Simulation summary

Within DFT-r2SCAN, Si on the Ta site at the (11-21) twin boundary in WC-type TaN (most stable site, one solute atom per 0.66 nm²) is found to have a smallest Si-N spacing around the Si solute of 1.80 angstrom, a QTAIM charge of the Si solute of 1.16 e and a V_Voronoi of the Si solute of 12.1 Å^3.